Computed values

compound & symmetry & system & theory & remark & work function [eV] \\
\hline
Au1 Mg1 Sb1 & F$\bar{4}$3m, no. 216 & (110) face, 13.7 Å film & DFT-PBEsol & - & 4.06 \\
LaAg3In2 & P63/mmc & (10-10) surface, 12.4 Å film & DFT-r2SCAN & - & 4.25 \\
Ag1 F4 Mg1 & P2$_1$/c, no. 14 & (001) face, 8.1 Å film & HSE12 & - & 7.38 \\
CaYPt2 & P4/mmm & (110) surface, 9.8 Å film & DFT-r2SCAN & - & 3.11 \\
Fe2Ni5 & C2/m & (100) surface, 10.0 Å film & DFT-PBEsol & - & 4.91 \\
Cu3 Sn1 & - & (001) slab, about 10 Å thick, with In for the outermost Sn & optB88-vdW & - & 4.40 \\
SrZnRhSn2 & P4/nmm & (100) surface, 9.1 Å film & WC & - & 3.83 \\
Mg1 Rh1 Si2 & Cmcm, no. 63 & (010) face, 17.9 Å film & v2-sregTM & - & 3.62 \\
La2 Sb1 Se1 & R$\bar{3}$m, no. 166 & (11$\bar{2}$0) face, 8.9 Å film & DFT-PBEsol & - & 3.19 \\
Au1 Bi1 & Fm$\bar{3}$m, no. 225 & (110) face, 18.6 Å film & DFT-HSE06 & doubtful & 4.49 \\
Zr4RuAlC2 & P-6m2 & (11-20) surface, 4.9 Å film & r2SCAN+SOC & - & 3.38 \\
Mg1 Ni2 Zr1 & - & (010) slab, about 10 Å thick (on the ordered crystal's own axes) & BEEF-vdW & - & 3.96 \\
HfZr2Ga2 & P4/mbm & (100) surface, 10.8 Å film & MS-PBEl & - & 3.60 \\
Cu2 Ir1 Mg4 & - & (0001) slab, about 14 Å thick (on the ordered crystal's own axes), with In for the outermost Mg & DFT-HSE06 & doubtful & 4.35 \\
Ir2 Nb1 Ti1 Y1 & I$\bar{4}$m2, no. 119 & (100) face, 6.5 Å film & r2SCAN+SOC & - & 4.07 \\
Ir5 Rh4 & I4/mmm, no. 139 & (001) face, 3.8 Å film & vdW-DF & - & 5.09 \\
Be2 Hf1 & P6/mmm, no. 191 & (11$\bar{2}$0) face, 3.8 Å film & DFT-r2SCAN & - & 4.23 \\
Ti3W3Al2 & R32 & (10-10) surface, 4.1 Å film & optB88-vdW & - & 4.05 \\
P1 Se2 Y3 & - & (10$\bar{1}$0) slab, about 14 Å thick ({211} on the underlying cubic axes), with Sc for the outermost Y & MS-B86bl & - & 3.46 \\
HfZr2Rh3 & - & (001) film, about 15 Å thick (on the ordered crystal's own axes), with Co for the outermost Rh & OFR2 & - & 3.73 \\
As1 La1 Pd1 Rh1 Sb1 & - & (100) slab, about 9 Å thick (on the ordered crystal's own axes) & DFT-r2SCAN & - & 4.14 \\
Co1 Sn1 & P6$_3$/mmc, no. 194 & (10$\bar{1}$0) face, 13.3 Å film & DFT-PBEsol & - & 4.33 \\
ZrPdIn2 & Cmcm & (001) surface, 10.4 Å film & DFT-r2SCAN & - & 4.15 \\
Al1 B1 Ta1 & Cmcm, no. 63 & (100) face, 4.9 Å film & DFT-HSE06 & - & 4.79 \\